{"formula": "aqueous-phase Si–C bond cleavage by H2O in Si(CH2SiH3)F2-CH2SiH3 (SiC or SiCO cluster model)", "case": "microsolvated by 3 additional waters, in pure water, direct adduct-free channel", "xc": "B3LYP-D4/C-PCM", "remark": "this method missed its lab check", "increase in Gibbs energy at 25 °C across the pair of points setting the barrier in ωB97M-V [kJ/mol]": 185.9}
{"formula": "WCl5 on Si-terminated tetragonal WSi2(112) with 14.5 preadsorbed Si atoms/nm²", "case": "supercell area of 1.24 nm²", "xc": "r2SCAN+rVV10//rev-vdW-DF2", "remark": "the same calculation in rev-vdW-DF2 missed its lab check on clean surfaces; the search may have missed a lower arrangement of the layer", "energy of adsorption (negative = exothermic) [eV]": -3.24, "change in E_ads with respect to the pristine surface (positive = less strongly bound) [eV]": -0.04}